First-principles data

compound, space group, case, method, E_surf [J/m^2]
RhCuAs, Pnma, (100) surface, r2SCAN meta-GGA, 0.91
BaSrAlTaO6, P4/nmm, (210) surface, r2SCAN meta-GGA, 1.26